Cr2 Mn1 in No. 164, (12-31) surface plane by r2SCAN+rVV10 -> γ_surf 2.28 J m⁻²
Cs2TlGeTe4 in C2, (111) surface by DFT (r2SCAN) -> γ_surf 0.18 J m⁻²
Al1 Hf2 Mn3 in No. 166, (01-15) surface plane by DFT (r2SCAN) -> γ_surf 1.97 J m⁻²
Ac2 Ag1 As3 Ca1 in No. 160, (11-20) surface plane by r2SCAN+rVV10 -> γ_surf 1.09 J m⁻²
Co1 Cr1 Si2 Y1 in No. 129, (102) surface plane by DFT (r2SCAN) -> γ_surf 1.86 J m⁻²
Co5 Ge5 Li1 Mo4 in No. 82, (312) surface plane, spin polarization neglected by r2SCAN+rVV10 (remark: may be polar) -> γ_surf 2.71 J m⁻²
SrY3Cu4O8 in R-3m, (21-31) surface by DFT (r2SCAN) -> γ_surf 0.85 J m⁻²
Cu1 Mg1 in No. 221, (111) surface plane by DFT (r2SCAN) -> γ_surf 1.24 J m⁻²